Computed values

According to r2SCAN+rVV10, Cs4EuSn3Se9 (R3) has an electron occupation of the 5p subshell per cesium atom of 6.0, a normalized first moment of the occupied Cs 5p projected density of states about the VBM of -9.78 eV, an electron occupation of the 5d subshell per europium atom of 1.3, an electron occupation of the 4f subshell per europium atom of 6.9, a normalized first moment of the occupied Eu 4f projected density of states about the VBM of -0.07 eV and an electron occupation of the 5s subshell per tin atom of 1.3. At the r2SCAN meta-GGA level, NiPt2Cu (R-3m) shows an electron occupation of the 3d subshell per nickel atom of 8.7, a barycentre of the filled part of the Ni 3d band referenced to the Fermi energy of -2.28 eV, an electron occupation of the 5d subshell per platinum atom of 9.0, a barycentre of the filled part of the Pt 5d band referenced to the Fermi energy of -3.75 eV, an electron occupation of the 3d subshell per copper atom of 9.8 and a barycentre of the filled part of the Cu 3d band referenced to the Fermi energy of -2.54 eV. According to r2SCAN+rVV10, hexagonal zinc telluride (P6₄22) has an electron occupation of the 3d subshell per zinc atom of 10, a normalized first moment of the occupied Zn 3d projected density of states about the VBM of -7.27 eV, an electron occupation of the 5s subshell per tellurium atom of 1.9, a normalized first moment of the occupied Te 5s projected density of states about the VBM of -11.42 eV, an electron occupation of the 5p subshell per tellurium atom of 5.0 and a normalized first moment of the occupied Te 5p projected density of states about the VBM of -2.77 eV. According to r2SCAN+rVV10, monoclinic ordered Ca₃As₁.₅P₀.₅ (P2₁/c) has an electron occupation of the 4s subshell per arsenic atom of 1.8, a normalized first moment of the occupied As 4s projected density of states about the VBM of -9.16 eV, an electron occupation of the 4p subshell per arsenic atom of 5.0, a normalized first moment of the occupied As 4p projected density of states about the VBM of -1.03 eV, an electron occupation of the 3p subshell per phosphorus atom of 5.0 and a normalized first moment of the occupied P 3p projected density of states about the VBM of -1.27 eV. According to r2SCAN meta-GGA, orthorhombic intermetallic Pd₆Pt₅Sn (Cmmm) has an electron occupation of the 4d subshell per palladium atom of 9.3, a barycentre of the filled part of the Pd 4d band referenced to the Fermi energy of -2.76 eV, an electron occupation of the 5d subshell per platinum atom of 9.0, a barycentre of the filled part of the Pt 5d band referenced to the Fermi energy of -2.99 eV, an electron occupation of the 5s subshell per tin atom of 1.3 and a barycentre of the filled part of the Sn 5s band referenced to the Fermi energy of -8.55 eV. According to r2SCAN+rVV10, Rb2Ac2NpS6 (C2/m) has an electron occupation of the 4p subshell per rubidium atom of 6.0, a normalized first moment of the occupied Rb 4p projected density of states about the VBM of -10.40 eV, an electron occupation of the 6d subshell per actinium atom of 1.7, an electron occupation of the 5f subshell per actinium atom of 0.5, a normalized first moment of the occupied Ac 5f projected density of states about the VBM of -2.63 eV and an electron occupation of the 6d subshell per neptunium atom of 2.3. According to r2SCAN meta-GGA, tetragonal cobalt nickel indium boride (CoNi₂InB) (P4/mmm) has an electron occupation of the 3d subshell per cobalt atom of 7.9, a barycentre of the filled part of the Co 3d band referenced to the Fermi energy of -2.30 eV, an electron occupation of the 3d subshell per nickel atom of 8.8, a barycentre of the filled part of the Ni 3d band referenced to the Fermi energy of -2.23 eV, an electron occupation of the 5s subshell per indium atom of 1.2 and a barycentre of the filled part of the In 5s band referenced to the Fermi energy of -6.63 eV. According to r2SCAN meta-GGA, Ba3Ru2Sn7 (Cmmm) has an electron occupation of the 5p subshell per barium atom of 6.0, a barycentre of the filled part of the Ba 5p band referenced to the Fermi energy of -13.42 eV, an electron occupation of the 4d subshell per ruthenium atom of 7.6, a barycentre of the filled part of the Ru 4d band referenced to the Fermi energy of -1.98 eV, an electron occupation of the 5s subshell per tin atom of 1.6 and a barycentre of the filled part of the Sn 5s band referenced to the Fermi energy of -7.12 eV. According to r2SCAN meta-GGA, ReP3 (Pnma) has an electron occupation of the 5d subshell per rhenium atom of 6.2, a normalized first moment of the occupied Re 5d projected density of states about the VBM of -3.11 eV, an electron occupation of the 3p subshell per phosphorus atom of 3.4 and a normalized first moment of the occupied P 3p projected density of states about the VBM of -5.12 eV. According to r2SCAN+U, tetragonal chromium tin fluoride (CrSnF₄) (I4₁md) has an electron occupation of the 2p subshell per fluorine atom of 5.6 and a normalized first moment of the occupied F 2p projected density of states about the VBM of -6.05 eV. At the r2SCAN+rVV10 level, tetragonal barium protactinium selenide (BaPa₂Se₅) (I4/mcm) shows an electron occupation of the 5p subshell per barium atom of 6.0, a barycentre of the filled part of the Ba 5p band referenced to the Fermi energy of -13.93 eV, an electron occupation of the 6d subshell per protactinium atom of 2.6, an electron occupation of the 5f subshell per protactinium atom of 1.7, a barycentre of the filled part of the Pa 5f band referenced to the Fermi energy of -1.69 eV and an electron occupation of the 4p subshell per selenium atom of 4.5. At the r2SCAN meta-GGA level, monoclinic iron zirconium selenide (FeZr₄Se₈) (C2/m) shows an electron occupation of the 3d subshell per iron atom of 6.6, a barycentre of the filled part of the Fe 3d band referenced to the Fermi energy of -2.97 eV, an electron occupation of the 4d subshell per zirconium atom of 2.8, an electron occupation of the 4p subshell per selenium atom of 4.6 and a barycentre of the filled part of the Se 4p band referenced to the Fermi energy of -3.70 eV. According to r2SCAN meta-GGA, hexagonal lanthanum palladium antimonide (La₂Pd₆Sb₃) (P-62m) has an electron occupation of the 5s subshell per antimony atom of 1.5, a barycentre of the filled part of the Sb 5s band referenced to the Fermi energy of -10.35 eV, an electron occupation of the 5p subshell per antimony atom of 3.4 and a barycentre of the filled part of the Sb 5p band referenced to the Fermi energy of -3.77 eV. At the r2SCAN meta-GGA level, cubic intermetallic ScAg₄In (F-43m) shows an electron occupation of the 5p subshell per indium atom of 2.9 and a barycentre of the filled part of the In 5p band referenced to the Fermi energy of -2.42 eV. According to r2SCAN meta-GGA, tetragonal radium zinc arsenide (RaZn₂As₂) (I4/mmm) has an electron occupation of the 3d subshell per zinc atom of 10, a normalized first moment of the occupied Zn 3d projected density of states about the VBM of -7.47 eV, an electron occupation of the 4s subshell per arsenic atom of 1.8, a normalized first moment of the occupied As 4s projected density of states about the VBM of -10.74 eV, an electron occupation of the 4p subshell per arsenic atom of 4.8 and a normalized first moment of the occupied As 4p projected density of states about the VBM of -2.68 eV. According to r2SCAN+rVV10, monoclinic C₄H₂N₂O₂STl₂ (P2₁/c) has an electron occupation of the 2p subshell per oxygen atom of 4.7, a normalized first moment of the occupied O 2p projected density of states about the VBM of -3.68 eV, an electron occupation of the 2p subshell per nitrogen atom of 3.7, a normalized first moment of the occupied N 2p projected density of states about the VBM of -5.67 eV, an electron occupation of the 1s subshell per hydrogen atom of 0.6 and a normalized first moment of the occupied H 1s projected density of states about the VBM of -7.41 eV. According to r2SCAN+rVV10, orthorhombic Ba₅P₂O₂ (Ima2) has an electron occupation of the 5p subshell per barium atom of 5.9, a normalized first moment of the occupied Ba 5p projected density of states about the VBM of -12.70 eV, an electron occupation of the 3p subshell per phosphorus atom of 4.8, a normalized first moment of the occupied P 3p projected density of states about the VBM of -0.69 eV, an electron occupation of the 2p subshell per oxygen atom of 5.3 and a normalized first moment of the occupied O 2p projected density of states about the VBM of -2.47 eV. According to r2SCAN meta-GGA, orthorhombic sodium vanadium oxide (Na₅VO₅) (Pbcm) has an electron occupation of the 3d subshell per vanadium atom of 3.0, a normalized first moment of the occupied V 3d projected density of states about the VBM of -4.58 eV, an electron occupation of the 2p subshell per oxygen atom of 5.1 and a normalized first moment of the occupied O 2p projected density of states about the VBM of -2.85 eV. According to r2SCAN meta-GGA, hexagonal intermetallic YbMgSn (P-62m) has an electron occupation of the 5p subshell per tin atom of 3.6 and a barycentre of the filled part of the Sn 5p band referenced to the Fermi energy of -2.52 eV. According to r2SCAN meta-GGA, monoclinic zirconium titanium palladium phosphide (ZrTi₂Pd₄P₄) (Pm) has an electron occupation of the 4d subshell per zirconium atom of 3.1, a barycentre of the filled part of the Zr 4d band referenced to the Fermi energy of -3.26 eV, an electron occupation of the 3d subshell per titanium atom of 2.9, a barycentre of the filled part of the Ti 3d band referenced to the Fermi energy of -2.36 eV, an electron occupation of the 4d subshell per palladium atom of 9.2 and a barycentre of the filled part of the Pd 4d band referenced to the Fermi energy of -4.08 eV. At the r2SCAN meta-GGA level, monoclinic TbSO₅H (P2₁/c) shows an electron occupation of the 2p subshell per oxygen atom of 4.9 and a normalized first moment of the occupied O 2p projected density of states about the VBM of -2.71 eV. At the r2SCAN meta-GGA level, Sr5(AsO4)3Cl (P63/m) shows an electron occupation of the 3p subshell per chlorine atom of 5.8 and a normalized first moment of the occupied Cl 3p projected density of states about the VBM of -1.59 eV. According to r2SCAN meta-GGA, LaZn2InAl (I-4m2) has an electron occupation of the 5s subshell per indium atom of 1.2, a barycentre of the filled part of the In 5s band referenced to the Fermi energy of -5.97 eV, an electron occupation of the 5p subshell per indium atom of 2.6, a barycentre of the filled part of the In 5p band referenced to the Fermi energy of -2.97 eV, an electron occupation of the 3p subshell per aluminum atom of 2.5 and a barycentre of the filled part of the Al 3p band referenced to the Fermi energy of -2.88 eV. According to r2SCAN meta-GGA, triclinic NbYSrBaO₆ (P-1) has an electron occupation of the 2p subshell per oxygen atom of 5.1 and a normalized first moment of the occupied O 2p projected density of states about the VBM of -1.54 eV.